HSE06@PBE predicts that antifluorite lithium sulfide ((001)-plane biaxial strain: -1%) has a computed band gap of 4.26 eV.

r2SCAN predicts that In3As2Sb in P3m1 has a formation energy of -0.32 eV per atom.

rSCAN gives YIn2Sc2N5 in No. 160 a computed band gap of 1.13 eV.

PBE+U predicts that ZrCe3O8 in No. 123 has a shear modulus (Hill average) of 73.71 GPa, a Young's modulus (Hill average) of 196.2 GPa, an elastic constant C11 of 295.0 GPa, an elastic constant C12 of 178.7 GPa and an elastic constant C13 of 104.2 GPa.

LDA predicts that Al2CuCo2 in No. 139 (remark: doubtful: it includes the strain energy of another functional's geometry) has a formation energy of -0.24 eV per atom.

Experimentally, SiC (P63mc) has a bulk modulus of 220 GPa (4H, 300 K). GFN1-xTB (tight binding) predicts that 4H-SiC in P63mc (started as P63mc) has a bulk modulus of 204 GPa.

PBE gives ZnMg3O4 in No. 123 a volume of 9.8 Å³ per atom.

PET-OMat-S (machine-learned potential) predicts that PtCoSi in F-43m has a shear modulus (Hill average) of 65.21 GPa, a Young's modulus (Hill average) of 175.8 GPa, an elastic constant C11 of 341.5 GPa, an elastic constant C12 of 119.0 GPa, an elastic constant C44 of 44.92 GPa and a Poisson's ratio (Hill average) of 0.348.

PBE gives ScTlK2Br6 in No. 225 (external pressure of 4 GPa) a computed band gap of 2.15 eV.

PBEsol predicts that defect chalcopyrite cadmium thioaluminate in No. 82 (+2% biaxial strain in (110), no Poisson relaxation) has a mean distance to the nearest neighbour of 2.312 Å, a shortest distance from Al to its first shell of neighbours of 2.274 Å and a longest distance from Al to its first shell of neighbours of 2.284 Å.

PBE+D3(BJ) predicts that BiSbTe2 in No. 156 (+2.4% strain along [1-100], no Poisson relaxation) has a mean distance to the nearest neighbour of 3.060 Å, a shortest distance from Bi to its first shell of neighbours of 3.001 Å and a longest distance from Bi to its first shell of neighbours of 3.286 Å.

r2SCAN+D3(BJ) gives In4TeSeS2 in No. 156 a lattice constant a of 4.025 Å, a lattice constant c of 16.76 Å, a density of 5.154 g/cm³ and a mean distance to the nearest neighbour of 2.637 Å.

PW91 predicts that CdZnTe2 in P-4m2 has a computed band gap of 0.71 eV.

SevenNet-0 (machine-learned potential) gives HfZn2SiO6 in No. 146 (remark: without LO-TO splitting) a highest zone-center phonon frequency of 772 cm⁻¹.

PBE predicts that Al4MoNb in No. 22 (external pressure of 15 GPa) has a volume of 14.7 Å³ per atom.

r2SCAN gives a two-dimensional (2D) nanosheet of Ga2TeSe a lowest optical phonon at the zone centre (negative if imaginary) of 45.77 cm⁻¹.

PBEsol predicts that Ge3Hf3N8 in No. 6 has a computed band gap of 1.62 eV.

PBEsol predicts that SnTiSr2O6 in No. 87 (+1.5% strain along [001], no Poisson relaxation) has an energy relative to the unstrained cell of 2.427 meV/atom and a uniaxial stress, positive in tension of 4.431 GPa.

In the lab, Ga0.5In0.5P (alloy, F-43m) shows a band gap of 1.9 eV (298 K, direct, random alloy (disordered Ga/In)). GW (G0W0 from PBE) predicts that CuAu-ordered GaInP2 has a computed smallest direct gap of 1.402 eV.

rev-vdW-DF2 gives copper gallium oxide in No. 36 (+4.5% biaxial strain in (010), no Poisson relaxation) a density of states within about 0.2 eV of the Fermi level of 0.381 states/eV per atom, an energy relative to the unstrained cell of 18.29 meV/atom and a mean in-plane stress, positive in tension of 4.547 GPa.

SCAN predicts that CsCl-type TiCo has a volume of 13.3 Å³ per atom.

PET-MAD-S 1.6 (machine-learned potential) predicts that ZnBa2Sb2 in No. 72 ((001)-plane biaxial strain: -0.5%) has an energy relative to the unstrained cell of 0.425 meV/atom and a mean in-plane stress, positive in tension of -0.388 GPa.

rSCAN predicts that Si5C3 in No. 6 has a density of states within about 0.2 eV of the Fermi level of 0.122 states/eV per atom.

PBE gives CSi5 in No. 38 a density of 2.499 g/cm³, a mean distance to the nearest neighbour of 2.097 Å, a lattice constant a of 5.925 Å, a lattice constant b of 3.584 Å, a lattice constant c of 19.08 Å and a mean distance from the C site to its 4 nearest neighbours of 1.954 Å.

BLYP predicts that ZnMnSe2 in No. 156 ((11-20)-plane biaxial strain: -0.8%) has a largest spin moment on one atom of 4.294 μB, an energy relative to the unstrained cell of 0.921 meV/atom and a mean in-plane stress, positive in tension of -0.632 GPa.

MACE-MPA-0 (machine-learned potential) predicts that PbMgIn2 in No. 194 has a formation energy of 0.07 eV per atom.

PBE gives MgZn2HgSe4 in Pmm2 (+0.5% biaxial strain in the (001) plane) a volume of 26.2 Å³ per atom.

SevenNet-l3i5 (machine-learned potential) predicts that TaSbO5 in No. 38 (-2.4% strain along [010], no Poisson relaxation) has an energy relative to the unstrained cell of 8.266 meV/atom and a uniaxial stress, positive in tension of -7.964 GPa.

PBEsol gives HfSiZr2O8 in No. 121 a density of 6.784 g/cm³, a mean distance to the nearest neighbour of 1.888 Å, a lattice constant a of 4.938 Å, a lattice constant c of 10.38 Å and a mean distance from the Si site to its 4 nearest neighbours of 1.680 Å.

LDA gives W2ZnCuO8 in No. 3 (remark: doubtful) a density of states within about 0.4 eV of the Fermi level of 0.325 states/eV per atom.

PBEsol gives PdPt3GeSi3 in No. 6 a density of states within about 0.2 eV of the Fermi level of 0.239 states/eV per atom.

PBE predicts that Ru2Ba3KO9 in No. 194 has an elastic constant C44 of 26.70 GPa, a largest spin moment on one atom of 1.095 μB, a Poisson's ratio (Hill average) of 0.251, a longitudinal speed of sound in a polycrystal of 4.048 km/s, a transverse speed of sound in a polycrystal of 2.336 km/s and an elastic Debye temperature of 300.1 K.